When SrTiF6 in Fm-3m is calculated with DFT-HSE06, the volume is 19.7 Å³/atom.
We ran DFT-HSE06 on Li3AgGa2Al3 in P-62m and found that its calculated band gap is 0.00 eV.
When hexagonal intermetallic Mg5Bi in P-62m, hexagonal is calculated with OFR2, the calculated band gap is 0.00 eV.
We ran SevenNet-0 (machine-learned potential) on the (100) face of monoclinic calcium thallium bromide (CaTl2Br4) in C2/m, monoclinic (6.1 Å film) and found that its surface energy is 0.06 J/m2.
When the (111) face of cubic intermetallic Zr3Sn in Pm-3m, cubic (7.6 Å film) is calculated with DFT-r2SCAN, the work function is 4.04 eV.
We ran DFT-HSE06 on the (110) face of tetragonal intermetallic FeNiZn2 in P4/mmm, tetragonal (7.4 Å film) (remark: doubtful) and found that its work function is 4.29 eV.
When a C(Ge) center (next to 2 Si and 2 Sn) in monoclinic Sn3Ge2Si7 in Pm, monoclinic (1 in 4) is calculated with DFT-HSE06, the calculated widest gap near the Fermi level is 0.215 eV and the calculated gap between filled and empty levels is 0.215 eV.
When trigonal manganese rhodium germanide (Mn2Rh3Ge) in P-3m1, trigonal is calculated with PBEsol+DMFT, the largest lasting moment of a d shell in the paramagnet is 3.881 μB and the largest instantaneous moment of a d shell is 3.993 μB.
When tetragonal intermetallic Pd4Au5 in I4/mmm, tetragonal is calculated with EAM (force field), the bulk modulus is 175 GPa.
When a two-dimensional structure of zirconium titanium tin selenide (ZrTi2Sn2Se10) is calculated with DFT-r2SCAN, the electron affinity is 5.43 eV.
We ran HISS on Ti2V2N in P4/mmm and found that its calculated band gap is 0.00 eV.
We ran DFT-r2SCAN on the (11-20) face of CuPt-ordered In0.5Ga0.5Sb (6.7 Å film) and found that its ionization potential is 4.82 eV.